GAM run on Ba3Nb2TiO9 in P-3m1 finished: average volume per atom = 13.9 Å3/atom
HSE06+D3 run on In3GaTe2Se2 in R3m finished: cell length a = 4.112 Å, c lattice constant = 52.41 Å, ρ_calc = 5.369 g cm⁻³, mean NN distance = 2.698 Å, shortest Ga nearest-neighbour distance = 2.577 Å, distance from Ga to its farthest first-shell neighbor = 2.635 Å
DFT (r2SCAN) run on In2GaSbN4 in Amm2 finished: calculated VBM–CBM gap = 0.00 eV
DFT (PBEsol) run on Ti3ZrIn2C2 in P-3m1 finished: density of states N(E) averaged over approximately EF ± 0.4 eV = 0.379 states/eV per atom
DFT (PBEsol) run on double perovskite LiLa2RuO6, +2% uniaxial strain along [100], other dimensions held finished: net magnetic moment μ = 0.30 μB/atom
DFT (PBEsol) run on bismuth orthotantalate in Cmc2_1 finished: heat of formation = -2.31 eV/atom
DFT (r2SCAN) run on Ti9Al3C2N in P-3m1 finished: cell length a = 5.871 Å, c lattice constant = 7.192 Å, ρ_calc = 4.252 g cm⁻³, mean NN distance = 2.244 Å, shortest N nearest-neighbour distance = 2.065 Å, distance from N to its farthest first-shell neighbor = 2.065 Å
DFT (r2SCAN) run on Cu2InGa4 in C2/m, +3% biaxial strain in the (100) plane finished: distance from Ga to its farthest first-shell neighbor = 3.201 Å, out-of-plane strain ε⊥ for the (100) orientation = -2.627 %